hybrid DFT (HSE06) run on PbMn3(PO4)3 in #74 finished: calculated direct band gap = 1.60 eV, calculated fundamental gap including spin–orbit effects = 1.58 eV
hybrid DFT (HSE06) run on Cs5Au2OI in Immm finished: calculated direct band gap = 2.00 eV, calculated fundamental gap including spin–orbit effects = 1.94 eV, calculated smallest same-k valence-to-conduction gap with SOC = 1.94 eV
GW (G₀W₀@HSE06) run on AgCdGaTe3 in #8 finished: calculated direct band gap = 1.04 eV, Z(VBM) = 0.77, quasi-particle pole strength at the conduction band bottom = 0.79, calculated fundamental gap including spin–orbit effects = 0.95 eV, calculated smallest same-k valence-to-conduction gap with SOC = 0.95 eV
hybrid DFT (HSE06) run on AgNO3 in #160 finished: calculated direct band gap = 4.16 eV, calculated fundamental gap including spin–orbit effects = 3.46 eV
hybrid DFT (HSE06) run on Ac5Mo2O12 in #12 finished: calculated direct band gap = 0.19 eV
DFT (r2SCAN) run on Rb2Pu3ZrO12 in #8 finished: calculated direct band gap = 0.52 eV, calculated fundamental gap including spin–orbit effects = 0.36 eV
hybrid DFT (HSE06) run on MgMn(SeO4)2 in I-4m2 finished: calculated direct band gap = 4.17 eV
hybrid DFT (HSE06) run on CaMnTi(PO4)3 in #9 finished: calculated direct band gap = 2.56 eV
hybrid DFT (HSE06) run on C15H13BrCl2N2O3 in #2 finished: calculated direct band gap = 3.74 eV, calculated fundamental gap including spin–orbit effects = 3.74 eV
hybrid DFT (HSE06) run on Y2BiSbO8 in #65 finished: calculated direct band gap = 1.94 eV, calculated fundamental gap including spin–orbit effects = 1.98 eV, calculated smallest same-k valence-to-conduction gap with SOC = 1.98 eV
hybrid DFT (HSE06) run on CsAuP in #64 finished: calculated direct band gap = 1.97 eV, calculated fundamental gap including spin–orbit effects = 1.37 eV, calculated smallest same-k valence-to-conduction gap with SOC = 1.90 eV
r2SCAN+rVV10 run on (NO)(BrF4) in #108 finished: calculated direct band gap = 1.94 eV
hybrid DFT (HSE06) run on Ba7Ti(BO3)6 in R-3 finished: calculated direct band gap = 4.38 eV, calculated fundamental gap including spin–orbit effects = 4.36 eV
hybrid DFT (HSE06) run on Cd3PuO6 in #148 finished: calculated direct band gap = 2.52 eV
r2SCAN+U+rVV10 run on Ag2Mn3Br8 in #166 finished: calculated direct band gap = 2.92 eV
r2SCAN+rVV10 run on RbMgPuSe3 in #63 finished: calculated direct band gap = 1.01 eV, calculated fundamental gap including spin–orbit effects = 0.72 eV
hybrid DFT (HSE06) run on K2Fe(CO3)2 in #12 finished: calculated direct band gap = 3.91 eV
hybrid DFT (HSE06) run on K2Dy4Cu4S9 in C2/m (remark: 4f levels left out) finished: calculated direct band gap = 1.99 eV
hybrid DFT (HSE06) run on K3Ta2MoO9 in #12 finished: calculated direct band gap = 0.94 eV
hybrid DFT (HSE06) run on Na8OBr3Cl3 in #166 finished: calculated direct band gap = 3.78 eV, calculated fundamental gap including spin–orbit effects = 3.78 eV
hybrid DFT (HSE06) run on RbMg3CdSb3 in #25 finished: calculated direct band gap = 1.23 eV, calculated fundamental gap including spin–orbit effects = 1.03 eV, calculated smallest same-k valence-to-conduction gap with SOC = 1.04 eV
r2SCAN+rVV10 run on CsNaCeBr6 in #163 finished: calculated direct band gap = 1.54 eV
DFT (r2SCAN) run on YbBO3 in #167 finished: calculated direct band gap = 0.72 eV, calculated fundamental gap including spin–orbit effects = 0.64 eV
hybrid DFT (HSE06) run on Fe5O2F8 in #4 finished: calculated direct band gap = 1.37 eV